Within SevenNet-l3i5 (machine-learned potential), a neutral Nb self-interstitial (Nb$_\text{i}$) in TaNb$_2$MoS$_8$ [Pmm2, #25] (24 atoms per supercell, pure elements as reference) (remark: doubtful: it includes the strain energy of another functional's geometry) is found to have an E$_{form}$ of -1.4 eV.

Within HSE06, the (001) face of Y$_2$Ge$_3$ [Immm, #71] (8.3 Å thick film) is found to have an electronic DOS in a window of about ±0.2 eV centered on the Fermi energy of 0.452 states/eV per atom.

A neutral Pd vacancy (site 3 of 5) in NbPd14Zn [P4/mmm] (32-atom cell, from the pure elements) was studied in optB88-vdW (remark: doubtful: it includes the strain energy of another functional's geometry), where its E$_{form}$ equals 1.4 eV.

Within r2SCAN+SOC, neutral Te on the Se site (Te$_\text{Se}$) (next to 1 Mg and 3 Zn) in MgZn$_3$Se$_3$Te [P3m1, #156] (32 atoms per supercell, pure elements as reference) (remark: doubtful: it includes the strain energy of another functional's geometry) is found to have an E$_{form}$ of 0.6 eV.

Within MS-PBEl, the (10-10) surface of NiAs-type CoS [P63/mmc] (5.7 Å film) is found to have an electronic DOS in a window of about ±0.2 eV centered on the Fermi energy of 0.834 states/eV per atom.

A neutral Pd vacancy in a sheet of PdGeSe4 (36-atom cell) was studied in r2SCAN, where its vacuum work function equals 5.9 eV.

Within BEEF-vdW, Ba$_4$ZrTaRu$_2$O$_{12}$ [R$\bar{3}$m, #166] (remark: doubtful: it includes the strain energy of another functional's geometry) is found to have a ΔH$_{mix}$ relative to Ba$_4$ZrRu$_3$O$_{12}$ (R$\bar{3}$m) and Ba$_4$ZrTa$_3$O$_{12}$ (R$\bar{3}$m) of -40.37 meV per atom.

Within HSE06, neutral Hf on the Sc site (Hf$_\text{Sc}$) in ScHfZr$_6$ [Amm2, #38] (32 atoms per supercell, pure elements as reference) (remark: doubtful: it includes the strain energy of another functional's geometry) is found to have an E$_{form}$ of 0.1 eV.

The (001) face of Ni$_4$S [P$\bar{4}$2$_1$c, #114] (10.0 Å thick film) was studied in PBEsol, where its surface energy σ equals 2.2 J m-2.

Within r2SCAN+SOC, the (11$\bar{2}$0) face of Hf$_2$CSe MAX phase (8.5 Å thick film) (remark: doubtful: it includes the strain energy of another functional's geometry) is found to have a surface energy σ of 2.2 J m-2.

Within HSE06, a neutral C interstitial in Y4SiPTe2 [P2/m] (32-atom cell) is found to have an electronic DOS in a window of about ±0.4 eV centered on the Fermi energy of 0.251 states/eV per atom.

The (100) face of Au$_8$In [C2/m, #12] (17.2 Å thick film) was studied in PET-MAD-S 1.6 (machine-learned potential), where its surface energy σ equals 1.0 J m-2.

Within r2SCAN+D3(BJ)-ATM, the (001) face of Sc$_2$As [P4/nmm, #129] (7.4 Å thick film) is found to have a calculated band-gap energy of 0.0 eV.

Within HSE06, a neutral Ge vacancy (site 1 of 12) in SnGe6Si [Cm] (32-atom cell, from the pure elements) (remark: doubtful: it includes the strain energy of another functional's geometry) is found to have an E$_{form}$ of 2.4 eV.

The (001) face of Lu$_2$ZrO$_5$ [Cmcm, #63] (5.4 Å thick film) was studied in PBEsol, where its electron affinity equals 1.6 eV.

B-site F (F$_\text{B}$) in WB [C2/c, #15] (site fraction 1/14) was studied in r2SCAN+SOC (remark: doubtful: it includes the strain energy of another functional's geometry), where its substitution energy E$_{sub}$ equals 1.7 eV.

Within r2SCAN+D3(BJ), neutral Ag on the Au site (Ag$_\text{Au}$) (site 2 of 2) in Mg$_2$Sc$_2$Au$_2$AgZn [P$\bar{4}$m2, #115] (calculated in a cell of 32 atoms) is found to have an electronic DOS in a window of about ±0.4 eV centered on the Fermi energy of 0.490 states/eV per atom.

Se-site Br (Br$_\text{Se}$) (site 1 of 3) in Nb$_2$W$_2$S$_5$Se$_3$ [P1, #1] (site fraction 1/6) was studied in rVV10, where its electronic DOS in a window of about ±0.4 eV centered on the Fermi energy equals 0.429 states/eV per atom.

Within r2SCAN, RbK2I3 [P-3m1] is found to have a mean atomic volume of 47 A^3/atom.

NiCu$_2$Al [I$\bar{4}$m2, #119] was studied in HSE06, where its electronic DOS in a window of about ±0.4 eV centered on the Fermi energy equals 0.307 states/eV per atom.

Neutral Al on the Ga site (Al$_\text{Ga}$) in CrGaAl$_2$ [I4/mmm, #139] (32 atoms per supercell, pure elements as reference) was studied in HSE06 (remark: doubtful: it includes the strain energy of another functional's geometry), where its E$_{form}$ equals -0.1 eV.

Zn-site In (In$_\text{Zn}$) (site 1 of 3) in Cd$_2$HgZn$_3$S$_6$ [P3m1, #156] (site fraction 1/12) was studied in r2SCAN (remark: doubtful: the moment doesn't fit the electron count, so bands are partly filled on this k-mesh), where its total magnetization of the cell equals 0.556 μ_B and its largest atomic spin magnetic moment equals 0.089 μ_B.

Sb-site Si (Si$_\text{Sb}$) in half-Heusler ErNiSb [F$\bar{4}$3m, #216] (site fraction 1/8) was studied in mBEEF, where its electronic DOS in a window of about ±0.4 eV centered on the Fermi energy equals 1.053 states/eV per atom, its spin polarization near E$_F$ equals -74.84 %, its total magnetization of the cell equals 24.02 μ_B and its largest atomic spin magnetic moment equals 2.655 μ_B.

A neutral vacant Hf site (Va$_\text{Hf}$) in a sheet of Ag$_2$HfCl$_6$ (36 atoms per supercell, pure elements as reference) was studied in HSE06 (remark: doubtful: it includes the strain energy of another functional's geometry), where its E$_{form}$ equals 12.1 eV.

Within HSE06, the (11$\bar{2}$0) face of YTaN$_2$ [P6$_3$/mmc, #194] (4.7 Å thick film) is found to have a calculated band-gap energy of 0.0 eV.

VMo$_3$Ge$_5$Si$_3$ [Pm, #6] was studied in HSE06, where its electronic DOS in a window of about ±0.4 eV centered on the Fermi energy equals 0.200 states/eV per atom.

Within SCAN, Ti$_3$Nb$_{13}$ [Amm2, #38] is found to have an electronic DOS in a window of about ±0.4 eV centered on the Fermi energy of 1.461 states/eV per atom.

Cu substituting for Pt (12-fold site) in CoPt2 [P-62m] (1 in 18) was studied in HSE06 (remark: doubtful: the reference from which the result counts may be unsound), where its substitution energy E$_{sub}$ equals -1.9 eV.

The (010) face of Sc$_2$CoSiGe [C2/m, #12] (5.9 Å thick film) was studied in PET-OMat-S (machine-learned potential), where its surface energy σ equals 1.8 J m-2.

The (110) face of TiRuFeAl [F$\bar{4}$3m, #216] (4.2 Å thick film) was studied in PBEsol, where its surface energy σ equals 2.5 J m-2.

Within PBEsol, a neutral vacant S site (Va$_\text{S}$) in FrAg$_3$S$_2$ [P$\bar{3}$m1, #164] (36 atoms per supercell, pure elements as reference) is found to have an E$_{form}$ of 2.2 eV.

Within r2SCAN, the Al_i^{0} defect in SrPtCuAl5 [Imm2, orthorhombic] (32 atoms per supercell) is found to have a largest displacement magnitude among host-lattice atoms of 2.143 Å.